{"compound": "OH/H-terminated Si(100)-(2×1) (one of each per dimer, all OH on the same side of the row) after replacement of 3.4 OH per nm² by Cl", "system": "recoil ejection of SiCl from the surface, recoil: 10.19 eV to whole SiCl, direction: outward normal, Si-Si bonds to surface: 3, depth of group's Si below highest atom: 1.95 Å, cell: 1.18 nm², temperature: 0 K, one trajectory", "method": "r²SCAN molecular dynamics", "force pulling the SiCl back (at 109.17 fs) [eV/Å]": 0.64, "force pulling the SiCl back (at 139.97 fs) [eV/Å]": 0.29}
{"compound": "Si0.5Ge0.5(100)-(2×1):Cl surface with one Cl bonded to each dimer atom", "system": "recoil ejection of SiCl from the surface, one run with SiCl recoiling as a unit at an initial 7.69 eV along the outward normal, bound to the surface by 3 Si–Ge bonds, its Si starting 2.03 Å below the uppermost atom, 1.22 nm² supercell at 0 K", "method": "r²SCAN molecular dynamics", "force pulling the SiCl back (at 125.2 fs) [eV/Å]": 0.45, "force pulling the SiCl back (at 150.55 fs) [eV/Å]": 0.33, "force pulling the SiCl back (at 179.85 fs) [eV/Å]": 0.19}